Calculated properties

As2Se3, sheet, +1.6% uniaxial strain along a shortest lattice vector by DFT (PBE) -> electron affinity (EA) 3.3 eV